Calculated properties

Crystal; Case; Functional; Remark; Result
gas-phase reaction NbF → Nb + F; -; a collision-limit estimate on PBE0-D3(BJ); "not checked against measurements; spin-orbit coupling is treated only roughly"; "log10(k∞,max/s⁻¹) at 200 °C -45.4; log10(k∞,max/s⁻¹) at 300 °C -34.8; log10(k∞,max/s⁻¹) at 400 °C -27.4"
gas-phase reaction [AlH2(SMe)]2 → 2 AlH2(SMe); -; a collision-limit estimate on ωB97M(2)//PBE0-D3(BJ); not checked against measurements; "log10(k∞,max/s⁻¹) at 200 °C -0.4; log10(k∞,max/s⁻¹) at 300 °C 3.0; log10(k∞,max/s⁻¹) at 400 °C 5.4"
gas-phase reaction AlH3(PH3) → AlH3 + PH3; -; a collision-limit estimate on r2SCAN-D4//PBE0-D3(BJ); not checked against measurements; "log10(k∞,max/s⁻¹) at 200 °C 9.0; log10(k∞,max/s⁻¹) at 300 °C 10.2; log10(k∞,max/s⁻¹) at 400 °C 11.0"
gas-phase reaction Y(MeCp)3 → Y(MeCp)2 + MeCp; -; a collision-limit estimate on ωB97M(2)//PBE0-D3(BJ); not checked against measurements; "log10(k∞,max/s⁻¹) at 200 °C -22.5; log10(k∞,max/s⁻¹) at 300 °C -14.9; log10(k∞,max/s⁻¹) at 400 °C -9.5"
gas-phase reaction Sc(NEtMe)3 → Sc(NEtMe)2 + NEtMe; -; a collision-limit estimate on ωB97M(2)//PBE0-D3(BJ); not checked against measurements; "log10(k∞,max/s⁻¹) at 200 °C -19.5; log10(k∞,max/s⁻¹) at 300 °C -12.5; log10(k∞,max/s⁻¹) at 400 °C -7.6"
the gas-phase reaction MoI2 → MoI + I; -; a collision-limit estimate on ωB97M(2)//PBE0-D3(BJ); not checked against measurements; "log10(k∞,max/s⁻¹) at 200 °C -12.7; log10(k∞,max/s⁻¹) at 300 °C -7.8; log10(k∞,max/s⁻¹) at 400 °C -4.4"
gas-phase reaction LuBr3 → LuBr2 + Br; -; a collision-limit estimate on ωB97M-V//PBE0-D3(BJ); not checked against measurements; "log10(k∞,max/s⁻¹) at 200 °C -31.2; log10(k∞,max/s⁻¹) at 300 °C -22.7; log10(k∞,max/s⁻¹) at 400 °C -16.8"
gas-phase reaction TiF4(NH2Me) → TiF4 + MeNH2; -; a collision-limit estimate on CCSD(T)//PBE0-D3(BJ); not checked against measurements; "log10(k∞,max/s⁻¹) at 200 °C 7.2; log10(k∞,max/s⁻¹) at 300 °C 9.0; log10(k∞,max/s⁻¹) at 400 °C 10.3"
the gas-phase reaction Ca(acnac)2 → Ca(acnac) + acnac; acnac: 4-methylamino-3-penten-2-onato; a collision-limit estimate on ωB97M(2)//PBE0-D3(BJ); not checked against measurements; "log10(k∞,max/s⁻¹) at 200 °C -30.7; log10(k∞,max/s⁻¹) at 300 °C -21.8; log10(k∞,max/s⁻¹) at 400 °C -15.5"
the gas-phase reaction GaMe2(SiH3) → GaMe2 + SiH3; -; a collision-limit estimate on CCSD(T)//PBE0-D3(BJ); not checked against measurements; "log10(k∞,max/s⁻¹) at 200 °C -14.5; log10(k∞,max/s⁻¹) at 300 °C -8.9; log10(k∞,max/s⁻¹) at 400 °C -5.0"
gas-phase reaction Mg(acac)2(NHMe2) → Mg(acac)2 + HNMe2; acac: acetylacetonato; a collision-limit estimate on r2SCAN-D4//PBE0-D3(BJ); not checked against measurements; "log10(k∞,max/s⁻¹) at 200 °C 10.4; log10(k∞,max/s⁻¹) at 300 °C 11.7; log10(k∞,max/s⁻¹) at 400 °C 12.7"
gas-phase reaction ZnH(NEtMe) → Zn(NEtMe) + H; -; a collision-limit estimate on PBE0-D3(BJ); not checked against measurements; "log10(k∞,max/s⁻¹) at 200 °C -19.3; log10(k∞,max/s⁻¹) at 300 °C -13.0; log10(k∞,max/s⁻¹) at 400 °C -8.5"
gas-phase reaction SeMe(NHtBu) → SeMe + NHtBu; -; a collision-limit estimate on r2SCAN-D4//PBE0-D3(BJ); not checked against measurements; "log10(k∞,max/s⁻¹) at 200 °C -3.9; log10(k∞,max/s⁻¹) at 300 °C 0.1; log10(k∞,max/s⁻¹) at 400 °C 2.9"
gas-phase reaction [InH2Br]2 → 2 InH2Br; -; a collision-limit estimate on ωB97M(2)//PBE0-D3(BJ); not checked against measurements; "log10(k∞,max/s⁻¹) at 200 °C 4.1; log10(k∞,max/s⁻¹) at 300 °C 6.4; log10(k∞,max/s⁻¹) at 400 °C 8.1"
the gas-phase reaction VI4 → VI3 + I; -; a collision-limit estimate on ωB97M-V//PBE0-D3(BJ); "not checked against measurements; unsure, as CCSD(T) disagrees"; "log10(k∞,max/s⁻¹) at 200 °C 3.2; log10(k∞,max/s⁻¹) at 300 °C 5.7; log10(k∞,max/s⁻¹) at 400 °C 7.5"
gas-phase reaction SnF3(OH) → SnF2(OH) + F; -; a collision-limit estimate on ωB97M(2)//PBE0-D3(BJ); not checked against measurements; "log10(k∞,max/s⁻¹) at 200 °C -32.7; log10(k∞,max/s⁻¹) at 300 °C -24.0; log10(k∞,max/s⁻¹) at 400 °C -17.8"
gas-phase reaction AlBr3(NHMe2) → AlBr3 + HNMe2; -; a collision-limit estimate on CCSD(T)//PBE0-D3(BJ); not checked against measurements; "log10(k∞,max/s⁻¹) at 200 °C -1.2; log10(k∞,max/s⁻¹) at 300 °C 2.3; log10(k∞,max/s⁻¹) at 400 °C 4.7"
gas-phase reaction GeH2Et2 → GeH2Et + Et; -; a collision-limit estimate on r2SCAN-D4//PBE0-D3(BJ); not checked against measurements; "log10(k∞,max/s⁻¹) at 200 °C -11.2; log10(k∞,max/s⁻¹) at 300 °C -5.7; log10(k∞,max/s⁻¹) at 400 °C -1.8"
gas-phase reaction BiH2(NHMe) → BiH2 + NHMe; -; a collision-limit estimate on ωB97M(2)//PBE0-D3(BJ); not checked against measurements; "log10(k∞,max/s⁻¹) at 200 °C -3.1; log10(k∞,max/s⁻¹) at 300 °C 0.6; log10(k∞,max/s⁻¹) at 400 °C 3.2"
the gas-phase reaction Ti(NMe2)3(NEt2) → Ti(NMe2)2(NEt2) + NMe2; -; a collision-limit estimate on PBE0-D3(BJ); not checked against measurements; "log10(k∞,max/s⁻¹) at 200 °C -15.2; log10(k∞,max/s⁻¹) at 300 °C -9.1; log10(k∞,max/s⁻¹) at 400 °C -4.8"
gas-phase reaction InCp → In + Cp; -; a collision-limit estimate on r2SCAN-D4//PBE0-D3(BJ); "not checked against measurements; spin-orbit coupling is treated only roughly"; "log10(k∞,max/s⁻¹) at 200 °C -16.1; log10(k∞,max/s⁻¹) at 300 °C -10.3; log10(k∞,max/s⁻¹) at 400 °C -6.2"
gas-phase reaction LaCp3(NCMe) → LaCp3 + MeCN; NCMe: acetonitrile; a collision-limit estimate on ωB97M(2)//PBE0-D3(BJ); not checked against measurements; "log10(k∞,max/s⁻¹) at 200 °C 9.3; log10(k∞,max/s⁻¹) at 300 °C 10.7; log10(k∞,max/s⁻¹) at 400 °C 11.6"
gas-phase reaction SnMe3Et → SnMe3 + Et; -; a collision-limit estimate on ωB97M(2)//PBE0-D3(BJ); not checked against measurements; "log10(k∞,max/s⁻¹) at 200 °C -11.5; log10(k∞,max/s⁻¹) at 300 °C -6.1; log10(k∞,max/s⁻¹) at 400 °C -2.3"
gas-phase reaction P(NCO)3 → P(NCO)2 + NCO; -; a collision-limit estimate on PBE0-D3(BJ); not checked against measurements; "log10(k∞,max/s⁻¹) at 200 °C -19.4; log10(k∞,max/s⁻¹) at 300 °C -12.7; log10(k∞,max/s⁻¹) at 400 °C -8.0"
the gas-phase reaction PH2(SH) → PH2 + SH; -; a collision-limit estimate on ωB97M(2)//PBE0-D3(BJ); not checked against measurements; "log10(k∞,max/s⁻¹) at 200 °C -13.5; log10(k∞,max/s⁻¹) at 300 °C -8.1; log10(k∞,max/s⁻¹) at 400 °C -4.3"
the gas-phase reaction Si(OMe)3(OPh) → Si(OMe)3 + OPh; -; a collision-limit estimate on ωB97M(2)//PBE0-D3(BJ); not checked against measurements; "log10(k∞,max/s⁻¹) at 200 °C -29.9; log10(k∞,max/s⁻¹) at 300 °C -21.2; log10(k∞,max/s⁻¹) at 400 °C -15.1"
gas-phase reaction Sn(OEt)2 → Sn(OEt) + OEt; -; a collision-limit estimate on ωB97M-V//PBE0-D3(BJ); not checked against measurements; "log10(k∞,max/s⁻¹) at 200 °C -17.4; log10(k∞,max/s⁻¹) at 300 °C -10.9; log10(k∞,max/s⁻¹) at 400 °C -6.3"
gas-phase reaction NbMeCl4 → NbCl4 + Me; -; a collision-limit estimate on r2SCAN-D4//PBE0-D3(BJ); not checked against measurements; "log10(k∞,max/s⁻¹) at 200 °C 0.5; log10(k∞,max/s⁻¹) at 300 °C 3.5; log10(k∞,max/s⁻¹) at 400 °C 5.7"
the gas-phase reaction W(C2H4)(CO)5 → W(CO)5 + C2H4; -; a collision-limit estimate on r2SCAN-D4//PBE0-D3(BJ); not checked against measurements; "log10(k∞,max/s⁻¹) at 200 °C 3.0; log10(k∞,max/s⁻¹) at 300 °C 5.6; log10(k∞,max/s⁻¹) at 400 °C 7.4"
gas-phase reaction TaF4(NMe2) → TaF3(NMe2) + F; -; a collision-limit estimate on r2SCAN-D4//PBE0-D3(BJ); not checked against measurements; "log10(k∞,max/s⁻¹) at 200 °C -47.6; log10(k∞,max/s⁻¹) at 300 °C -36.3; log10(k∞,max/s⁻¹) at 400 °C -28.3"
gas-phase reaction [SiF2]2 → 2 SiF2; -; a collision-limit estimate on ωB97M(2)//PBE0-D3(BJ); "not checked against measurements; at the collision or kT/h limit"; "log10(k∞,max/s⁻¹) at 200 °C 13.0; log10(k∞,max/s⁻¹) at 300 °C 13.1"
gas-phase reaction Hf(NMe2)3(iPr-amd) → Hf(NMe2)3 + iPr-amd; iPr-amd: N,N'-diisopropylacetamidinato; a collision-limit estimate on ωB97M(2)//PBE0-D3(BJ); not checked against measurements; "log10(k∞,max/s⁻¹) at 200 °C -32.8; log10(k∞,max/s⁻¹) at 300 °C -23.3; log10(k∞,max/s⁻¹) at 400 °C -16.7"